{"formula": "SnS", "sg": "Pnma", "case": "-2% uniaxial strain along [001]", "xc": "GGA-PBEsol", "remark": "without LO-TO splitting", "highest zone-center phonon frequency [cm⁻¹]": 275}